DFT results

* Hf2AlC MAX phase (P63/mmc), compare: mixture: BEEF-vdW formation energy in BEEF-vdW -0.668 eV per atom, spread of the formation energy over BEEF-vdW's ensemble 0.125 eV per atom, spread of the energy above the mixture of its competing phases 30 meV per atom, share of the ensemble in which it lies below the mixture of its competing phases 29 %